Computed values

Formula, Space group, Theory, Imaginary refractive index k of the film at 248 nm, Real part of the film's complex refractive index at 248 nm
lepidocrocite (FeHO2), Cmcm, "r2SCAN+U with the gap of HSE06, with independent particles", 0.95, 2.50
InOTi3, Cmcm, "r2SCAN, with independent particles", 2.12, 1.87
double perovskite FeMoO6Sr2, I4/m, "r2SCAN+U, with independent particles", 1.03, 2.12
francisite-type ClCu3O8Se2Y, -, "r2SCAN+U with the gap of HSE06, with independent particles", 0.35, 2.22
DyNiZn, P-62m, "r2SCAN, with independent particles", 2.05, 1.39
V6MnGe, Pm-3, "r2SCAN, with independent particles", 3.03, 1.77
shandite-type Rh3S2Sn2, -, "r2SCAN+rVV10, with independent particles", 2.32, 1.99
Ba2CuIrO6, I4/m, "r2SCAN with the gap of HSE06, with independent particles", 0.35, 1.74